At the HSE06 hybrid DFT level, OPr2Se2 (P2_1/c) shows a density of 6.32 g/cm³ and an energy above competing phases of 7 meV/atom.